First-principles data

crystal  symmetry  method  free path beyond which half of the heat is carried at 300 K by the Boltzmann equation in r2SCAN+U [nm]  share of the heat-carrying phonons' scattering that is by four-phonon collisions at 300 K by the Boltzmann equation in r2SCAN+U [%]
MnFe3O5  Cmcm  r²SCAN+U  16.1  9.3
lithium tetrafluoronickelate(II) (Li₂NiF₄)  Imma  r²SCAN+U  22.1  8.7